First-principles data

Compound & Space group & System & Functional & Remark & Result \\
\hline
cubic Ta3Pb & Pm-3n & substitutional Hf impurity at the Ta site, substitution level 1/24 & r2SCAN & doubtful & density of states within about 0.4 eV of the Fermi level 0.849 states/eV per atom \\
monoclinic Hf2Ti3N5 & C2/m & - & AM05 & - & density of states within about 0.4 eV of the Fermi level 0.387 states/eV per atom \\
orthorhombic WTiIr2O8 & Immm & - & PBE & - & density of states within about 0.4 eV of the Fermi level 0.335 states/eV per atom \\
cubic palladium diselenide & - & substitutional Bi impurity at the Se site, 12.5% Bi substitution & optB86b-vdW & - & density of states within about 0.4 eV of the Fermi level 0.564 states/eV per atom \\
monoclinic TiTaSi4 & P21/m & neutral Si-site vacancy (site 4 of 4), 24-atom host supercell & PBEsol & - & density of states within about 0.4 eV of the Fermi level 0.323 states/eV per atom \\
tetragonal TaMoCo6 & P4/mmm & substitutional Sc impurity at the Ta site, substitution level 1/4 & r2SCAN & - & density of states within about 0.4 eV of the Fermi level 0.817 states/eV per atom \\
orthorhombic TaWMo2Si8 & Pmmm & neutral O in an interstitial position, 24-atom host supercell & r2SCAN+rVV10 & - & density of states within about 0.4 eV of the Fermi level 0.185 states/eV per atom \\
WZrS4 & P-6m2 & - & vdW-DF & - & density of states within about 0.4 eV of the Fermi level 0.176 states/eV per atom \\
triclinic VTaNbC3 & P-1 & - & PBEsol & - & density of states within about 0.4 eV of the Fermi level 0.423 states/eV per atom \\
YNi2Pt3 & Cmmm & - & r2SCAN & - & density of states within about 0.4 eV of the Fermi level 0.735 states/eV per atom; spin polarisation near the Fermi level -25.83 %; largest spin moment on one atom 0.612 μB \\
tetragonal YRu2Si2 & I4/mmm & - & r2SCAN & - & density of states within about 0.4 eV of the Fermi level 0.461 states/eV per atom \\
rocksalt thorium mononitride & - & substitutional S impurity at the N site, substitution level 1/16 & PBEsol & - & density of states within about 0.4 eV of the Fermi level 0.434 states/eV per atom \\
trigonal TaSi3C4 & P3m1 & neutral Si-site vacancy (site 2 of 3), 32-atom host supercell & PBE & - & density of states within about 0.4 eV of the Fermi level 0.244 states/eV per atom \\
trigonal Ti3MoSe4Te4 & P3m1 & substitutional Bi impurity at the Te site (site 1 of 4), 25% Bi substitution & LDA & - & density of states within about 0.4 eV of the Fermi level 0.597 states/eV per atom \\
monoclinic CuAl7 & P2/m & substitutional Ga impurity at the Al site (site 2 of 5), substitution level 1/28 & PBE+D3(BJ) & - & density of states within about 0.4 eV of the Fermi level 0.385 states/eV per atom \\
bct Sn & I4/mmm & - & PBE+D3 & doubtful: the k-mesh, or the interpolation on it, may be too coarse & density of states within about 0.4 eV of the Fermi level 0.654 states/eV per atom \\
cubic NbMoCo4 & F-43m & substitutional Fe impurity at the Co site, 25% Fe substitution & PW91 & - & density of states within about 0.4 eV of the Fermi level 1.412 states/eV per atom; spin polarisation near the Fermi level -0.78 %; net spin moment of the cell 3.408 μB; largest spin moment on one atom 1.783 μB \\
hexagonal WHfS2Te2 & P-6m2 & substitutional Bi impurity at the Te site, substitution level 1/8 & r2SCAN+rVV10 & - & density of states within about 0.4 eV of the Fermi level 0.362 states/eV per atom \\
tetragonal Ti5Se4 & I4/m & neutral Ti self-interstitial, 27-atom host supercell & r2SCAN & - & density of states within about 0.4 eV of the Fermi level 0.688 states/eV per atom \\
cubic ZrTi3N4 & Pm-3m & - & rev-vdW-DF2 & - & density of states within about 0.4 eV of the Fermi level 0.433 states/eV per atom \\
ScGeSbTe4 & R3m & P substituting for Te (next to 3 Sc), 1 in 16 & LDA & - & density of states within about 0.4 eV of the Fermi level 0.128 states/eV per atom \\
GeSi7 & R3 & neutral Ge vacancy, 32-atom cell & PBEsol & - & density of states within about 0.4 eV of the Fermi level 0.191 states/eV per atom \\
hexagonal TaW2N3 & P-6m2 & neutral H in an interstitial position, 24-atom host supercell & TPSS & - & density of states within about 0.4 eV of the Fermi level 0.459 states/eV per atom \\
Cu3Au-type PtCu3 & - & neutral Cu antisite on the Pt site, 32-atom host supercell & PBEsol & - & density of states within about 0.4 eV of the Fermi level 0.366 states/eV per atom \\